Sb2AsS2 (C2/m), Mo_Sb center (3-fold site), site fraction 1/12 by rVV10 → substitution energy E_sub 1.71 eV
potassium tin telluride K2Sn3Te5 (C2/m), (100)-oriented surface, d_slab = 6.8 Å by DFT-PBEsol → valence band maximum below the vacuum level 3.68 eV